Simulation summary

With PET-MAD-S 1.6 (machine-learned potential), we obtain for ordered Mg₀.₂₅Cd₀.₇₅Se₀.₂₅Te₀.₇₅ in R3m a lowest optical phonon at the zone centre (negative if imaginary) of 23.16 cm⁻¹. Calculations on ordered Ga₀.₇₅Al₀.₂₅As₀.₅Sb₀.₅ in P3m1 with optPBE-vdW yield a lowest optical phonon at the zone centre (negative if imaginary) of 36.99 cm⁻¹. Calculations on Be₄IrAl in F4̄3m with PBEsol yield a lowest optical phonon at the zone centre (negative if imaginary) of 254.1 cm⁻¹ and a birefringence (extraordinary less ordinary index) of 0.000. With SevenNet-l3i5 (machine-learned potential), we obtain for NiAlSb in F4̄3m a lowest optical phonon at the zone centre (negative if imaginary) of 178.7 cm⁻¹.